Calculated properties

- Na2ZnGe [Cmcm], under +2.4% shear between [010] and [100]: PET-MAD-S 1.6 (machine-learned potential) energy relative to the unstrained cell 0.414 meV/atom, shear stress 0.250 GPa
- Fe4Ta2O9 [P1]: DFT (r2SCAN) magnetic moment 0.00 μB per atom
- Cu2AuIn2 [P3m1]: DFT (LDA) density of states within about 0.2 eV of the Fermi level 0.256 states/eV per atom
- Al3GaAs4 [P-43m], +4.5% biaxial strain in the (111) plane, other dimensions held: PBEsol+D3(BJ) (remark: doubtful: it includes the strain energy of another functional's geometry) energy relative to the unstrained cell 95.85 meV/atom